crystal, symmetry, system, functional, remark, result
Nb₈CN₃, P3̄m1, "neutral C on the N site (CN) (site 2 of 2), 48-atom cell, from the pure elements", PET-MAD-S 1.6 (machine-learned potential), -, E_form 0.85 eV
yttrium tungsten nitride (YWN₃), C2/m, -, GGA-PBEsol, doubtful: the gap is so narrow that the bands may be inverted, hole effective mass mh* harmonically averaged over directions 0.822 mₑ
molybdenum silicide (MoSi₂), -, "(001)-oriented film, about 8 Å thick, with As for the outermost Si", LDA, -, D(E) averaged from about 0.2 eV below to about 0.2 eV above EF 0.714 states/eV per atom
Sb₆Se₄Te₅, C2/m, -, HSE06+D3(BJ), -, theoretical direct band gap 0.167 eV
beryllium mercury sulfide (BeHgS₂), Pmn2₁, "(010) surface plane, 22.9 Å film", r²SCAN, -, theoretical band-gap energy 1.41 eV
La₂AgAu₃Sn₄ intermetallic, P4̄m2, "neutral Sn vacancy (VSn) (site 1 of 3), 30-atom cell", HISS, -, D(E) averaged from about 0.4 eV below to about 0.4 eV above EF 0.293 states/eV per atom
barium aluminum sulfide (BaAl₂S₄), -, "(100)-oriented film, about 8 Å thick (on the ordered crystal's own axes)", optB88-vdW, -, theoretical band-gap energy 3.36 eV
NiO2F, C2221, "(110) surface, 7.9 Å film", HSE06, -, maximum site-projected spin moment 1.632 μ_B
thallium palladium fluoride (TlPdF₃), Pm3̄m, "neutral Pd vacancy (VPd), 40-atom cell", OFR2, -, D(E) averaged from about 0.4 eV below to about 0.4 eV above EF 0.220 states/eV per atom
scandium indium gallium nitride (Sc₂In₃GaN₆), C2/m, -, GGA-PBEsol, -, wavenumber of the lowest-lying optical phonon at the Brillouin zone centre (negative if imaginary) -102.9 1/cm
InSn₂ intermetallic, -, "(001)-oriented film, about 7 Å thick", GGA-PBEsol, -, theoretical band-gap energy 0.00 eV
scandium iron cobalt carbide (ScFeCo₂C), P4/mmm, -, r²SCAN, -, magnetic moment per atom 0.39 μB per atom
lanthanum tin oxide (La₄Sn₂O), I4/mmm, "(100) surface plane, 12.1 Å film", r2SCAN+D3(BJ)-ATM, -, specific surface energy 1.00 J m-2
magnesium cadmium zinc telluride (MgCd₄Zn₂Te₇), Imm2, "neutral interstitial Te (Teᵢ), 28-atom cell", SCAN0, -, theoretical max. energy gap near EF 1.973 eV; theoretical gap between the highest occupied and lowest unoccupied levels 1.973 eV
NiAs-type TiSe, P6₃/mmc, "Sb incorporated on the Ti sublattice (SbTi), 1 in 18", HSE06, -, substitutional energy 4.43 eV
Ti₂RuAu intermetallic, P4/mmm, "(110) surface plane, 10.7 Å film", GGA-PBEsol, doubtful, D(E) averaged from about 0.2 eV below to about 0.2 eV above EF 1.006 states/eV per atom